DFT results

Cd2SeTe (P3m1) by DFT (PBEsol) (remark: without LO-TO splitting) → maximum zone-center phonon frequency (no LO-TO splitting) 175 1/cm
Al3As6Ga4P (R3m, #160), -3% [0001] uniaxial strain by SevenNet-0 (machine-learned potential) (remark: without LO-TO splitting) → maximum zone-center phonon frequency (no LO-TO splitting) 359 1/cm